Simulation summary

Calculations on Mg3HgTeSe3 (R3m) with MS2 (remark: doubtful: it includes the strain energy of another functional's geometry) yield an E_f of -0.98 eV per atom.

Calculations on Cl_S in Cs2SeS2 (Cmc21, orthorhombic) (substituted fraction x = 1/12) with HSE06 yield a lattice parameter a of 7.990 angstrom, a lattice parameter b of 11.07 angstrom, a lattice constant c of 8.357 angstrom, an average distance from the dopant site to its nearest neighbor of 3.343 angstrom and a volume change per atom of 0.653 %.

Calculations on In_i[0] in InCuFe2Se4 (I-42m, tetragonal) (periodic cell with 32 atoms) with LDA (remark: doubtful) yield a total magnetic moment per cell of 0.404 Bohr magnetons and a largest atomic spin magnetic moment of 2.856 Bohr magnetons.

Calculations on Ti2V2Mn(101) surface (I4/mmm, tetragonal) (11.8 Å thick layer) with LDA yield an E_vac − EF of 3.56 eV.

Calculations on an isolated sheet of ordered AuBr0.5I0.5 (P42cm, tetragonal) (4-layer slab) with HISS yield a calculated E_gap of 1.43 eV.

With MACE-MPA-0 (machine-learned potential), we obtain for V_Nb[0] (4-fold site) in Nb5S2 (I4/mmm, tetragonal) (35-atom host supercell, Nb-rich regime) an E_f of 1.46 eV.

Calculations on Cl_O (6-fold site) in Ca10Bi4O3 (I4/mmm, tetragonal) (substituted fraction x = 1/6) with MACE-MPA-0 (machine-learned potential) (remark: doubtful) yield a ΔE_sub of 3.77 eV.

Calculations on Sr2ScZrO6(010) surface (P21/c, monoclinic) (5.8 Å thick layer) with r2SCAN yield an E_vac − EF of 5.80 eV.

With r2SCAN, we obtain for HfTi2C2N(110) surface (I4mm, tetragonal) (4.4 Å thick layer) a surface energy σ of 1.71 J/m².

With r2SCAN, we obtain for Li_Ti in A15 Ti3Au (substituted fraction x = 1/24) a ΔE_sub of 1.44 eV.

With PBEsol, we obtain for KCl2 (P-1, triclinic) (remark: doubtful) a harmonic mean of the directional hole effective masses of 1.232 m_0.

Calculations on V_Y[0] in LaYNiCu (Amm2, orthorhombic) (24 atoms per supercell, pure elements as reference) with r2SCAN yield an E_f of 2.39 eV.

Calculations on Ba2Pd6SiAs (R-3m, rhombohedral) with r2SCAN+SOC (remark: doubtful: it includes the strain energy of another functional's geometry) yield an E_f of -0.74 eV per atom.

With PET-OMat-S (machine-learned potential), we obtain for Mg13Mn(100) surface (C2/m, monoclinic) (12.3 Å thick layer) (remark: not the ground state) a surface energy σ of 0.63 J/m².

Calculations on Ti_Sr[0] (site 2 of 2) in Sr3Ta2TiO9 (P-3m1, trigonal) (45 atoms per supercell, pure elements as reference) with PET-MAD-S 1.6 (machine-learned potential) yield an E_f of 3.32 eV.

With PBEsol, we obtain for V_Pu[0] in PuSe (Pm-3m, cubic) (32-atom host supercell, Se-rich regime) an E_f of -1.83 eV.

With HSE06, we obtain for the (101) surface of BaSr2Sc2O6 (I4/mmm) (4.0 Å film) a calculated E_gap of 4.00 eV.

With vdW-DF2, we obtain for In substituting for Ge in CaNiGe (P4/nmm) (1 in 8) a ΔE_sub of 0.54 eV.

Calculations on SnS2 (I-42d, tetragonal) with HSE06 yield a V/N of 29.7 A^3/atom.

With r2SCAN+rVV10, we obtain for Ge_Si (site 7 of 8) in RuCoNi6Si8 (Pm, monoclinic) (substituted fraction x = 1/16) a density of states within about 0.4 eV of the Fermi energy of 0.274 states/eV per atom.

Calculations on HfTaSnSe6 (Cm, monoclinic) with rVV10 yield a V/N of 25.7 A^3/atom.

With HSE06+D3(BJ), we obtain for an isolated sheet of VSnSSe3 (Pm, monoclinic) (1L) a total magnetic moment per atom of 0.17 μB/atom.

Calculations on S_O (next to 2 Ge and 1 Si) in ordered Ge0.5Si0.5O2 (Cmmm, orthorhombic) (substituted fraction x = 1/32) with r2SCAN+rVV10 yield a ΔE_sub of 6.64 eV.

With TM, we obtain for Mn2IrPtSn2 (P-4m2) a calculated E_gap of 0.00 eV.

Calculations on B2 VMn with rMS-RPBEl yield a density of states within about 0.4 eV of the Fermi energy of 0.384 states/eV per atom.

Calculations on the (100) surface of YMn2PN (Cmcm) (5.4 Å film) with HSE06 yield a total magnetic moment per atom of 1.55 μB/atom.

Calculations on Sc2Sb (P4/nmm, tetragonal) with SOGGA (remark: doubtful: it includes the strain energy of another functional's geometry) yield an E_f of -0.83 eV per atom.

Calculations on Mg_Mo (10-fold site) in MoAl4 (Cm, monoclinic) (substituted fraction x = 1/6) with MS-B86bl (remark: doubtful: it includes the strain energy of another functional's geometry) yield a ΔE_sub of 2.13 eV.

With r2SCAN, we obtain for Ba2V2O7 (C2/m, monoclinic) a lattice parameter a of 8.006 angstrom, a lattice parameter b of 10.13 angstrom and a lattice constant c of 5.051 angstrom.

With PBEsol, we obtain for the (11-20) surface of Cr4ZnC2P (P-6m2) (4.3 Å film) a mean nearest-neighbour (NN) spacing of 2.016 angstrom, an extent of the slab's atomic coordinates along the surface normal of 3.568 angstrom and a minimum atomic pair distance r_min of 1.870 angstrom.

Calculations on Co2Pd6Ni(010) surface (Fmmm, orthorhombic) (11.1 Å thick layer) with r2SCAN yield an E_vac − EF of 4.80 eV.

With PBEsol, we obtain for Co3CuAu4In4 (P2/m, monoclinic) a density of states within about 0.4 eV of the Fermi energy of 0.740 states/eV per atom, a spin polarization near the Fermi level of -35.49 %, a largest atomic spin magnetic moment of 0.888 Bohr magnetons and an excess enthalpy over a mechanical mixture of Imma CuAuIn and Imma CoAuIn of -10.33 meV/atom.